Computed values

formula  symmetry  functional  calculated minimum vertical band gap [eV]
Mg2Zn5S4Se3  R3m  DFT-HSE06  2.783